At the rev-vdW-DF2 level, a single In adatom on bare Ti-terminated TiN(111) (remark: the program warned about an electronic state) shows a d<sub>min</sub>(adatom–Ti) at the saddle point of the lowest-energy hopping path of 2.82 Å, a Δz from the clean surface's topmost atom, at the saddle point of the hop with the lowest activation energy of 2.35 Å, a Bader charge at the saddle point of the lowest-barrier hop of -0.29 e and an absolute value of the Hirshfeld-projected spin moment on the adatom, easiest-hop TS of 0.05 μ_B.